1. InP: GW (G0W0@r2SCAN) theoretical bandgap 1.34 eV [experiment: band gap = 1.34 eV (298 K)]
2. Ir₂CuZn₄ in Cmmm: r2SCAN+SOC theoretical bandgap 0.00 eV